tetragonal Fe₇Pd [No. 139] by DFT (PBEsol) -> average volume per atom 11.7 A^3/atom
monoclinic ScNb₂O₆ [No. 14] by DFT (r2SCAN) -> theoretical bandgap 0.00 eV